Simulation summary

1. an isolated pair of neutral Li and Ir atoms, lowest electronic state found, head-on collision, by centre-of-mass energy: scalar-relativistic PBE0 (remark: not checked against measurements) closest-approach distance at 300 eV 0.536 Å, closest-approach distance at 1000 eV 0.353 Å, closest-approach distance at 3000 eV 0.2214 Å
2. isolated Na⁰–S⁰ atom pair, lowest state found, impact parameter b = 0, vs. E_cm: scalar-relativistic r²SCAN (remark: not checked against measurements) closest-approach distance at 1 eV 1.735 Å, closest-approach distance at 3 eV 1.620 Å, closest-approach distance at 10 eV 1.383 Å, closest-approach distance at 30 eV 1.084 Å, closest-approach distance at 100 eV 0.798 Å, closest-approach distance at 300 eV 0.590 Å
3. isolated Br⁰–Y⁰ atom pair, lowest state found, impact parameter b = 0, vs. E_cm: scalar-relativistic PBE0 (remark: not checked against measurements) closest-approach distance at 1 eV 1.895 Å, closest-approach distance at 3 eV 1.829 Å, closest-approach distance at 10 eV 1.675 Å, closest-approach distance at 30 eV 1.455 Å, closest-approach distance at 100 eV 1.151 Å, closest-approach distance at 300 eV 0.876 Å
4. isolated Zr⁰–Ba⁰ atom pair, lowest state found, impact parameter b = 0, vs. E_cm: scalar-relativistic Hartree-Fock (remark: not checked against measurements) closest-approach distance at 1 eV 2.531 Å, closest-approach distance at 3 eV 2.253 Å, closest-approach distance at 10 eV 1.917 Å, closest-approach distance at 30 eV 1.610 Å, closest-approach distance at 100 eV 1.282 Å, closest-approach distance at 300 eV 0.987 Å
5. isolated I⁰–Ba⁰ atom pair, lowest state found, impact parameter b = 0, vs. E_cm: scalar-relativistic CCSD(T) (remark: not checked against measurements) closest-approach distance at 3000 eV 0.539 Å
6. isolated Ti⁰–Pt⁰ atom pair, lowest state found, impact parameter b = 0, vs. E_cm: scalar-relativistic MP2 (remark: not checked against measurements; lacks spin-orbit coupling, which matters here) closest-approach distance at 30 eV 1.285 Å, closest-approach distance at 100 eV 1.064 Å
7. isolated Nb⁰–Rh⁰ atom pair, lowest state found, impact parameter b = 0, vs. E_cm: scalar-relativistic ωB97M-V (remark: not checked against measurements) closest-approach distance at 1 eV 1.658 Å, closest-approach distance at 3 eV 1.609 Å, closest-approach distance at 10 eV 1.496 Å, closest-approach distance at 30 eV 1.335 Å, closest-approach distance at 100 eV 1.116 Å, closest-approach distance at 300 eV 0.905 Å
8. isolated Rb⁰–W⁰ atom pair, lowest state found, impact parameter b = 0, vs. E_cm: scalar-relativistic r²SCAN (remark: not checked against measurements) closest-approach distance at 300 eV 0.938 Å, closest-approach distance at 1000 eV 0.691 Å, closest-approach distance at 3000 eV 0.510 Å
9. isolated Br⁰–Tl⁰ atom pair, lowest state found, impact parameter b = 0, vs. E_cm: scalar-relativistic r²SCAN (remark: not checked against measurements) closest-approach distance at 300 eV 0.957 Å, closest-approach distance at 1000 eV 0.710 Å, closest-approach distance at 3000 eV 0.518 Å
10. isolated Ni⁰–Tl⁰ atom pair, lowest state found, impact parameter b = 0, vs. E_cm: scalar-relativistic CCSD(T) (remark: not checked against measurements; lacks spin-orbit coupling, which matters here) closest-approach distance at 1 eV 1.946 Å, closest-approach distance at 3 eV 1.830 Å, closest-approach distance at 10 eV 1.630 Å, closest-approach distance at 100 eV 1.141 Å
11. isolated Br⁰–Os⁰ atom pair, lowest state found, impact parameter b = 0, vs. E_cm: scalar-relativistic Hartree-Fock (remark: not checked against measurements; lacks spin-orbit coupling, which matters here) closest-approach distance at 1 eV 1.965 Å, closest-approach distance at 3 eV 1.859 Å, closest-approach distance at 10 eV 1.668 Å, closest-approach distance at 30 eV 1.445 Å, closest-approach distance at 100 eV 1.174 Å
12. an isolated pair of neutral Cu and Ge atoms, lowest electronic state found, head-on collision, by centre-of-mass energy: scalar-relativistic ωB97M-V (remark: not checked against measurements) closest-approach distance at 1000 eV 0.562 Å, closest-approach distance at 3000 eV 0.3925 Å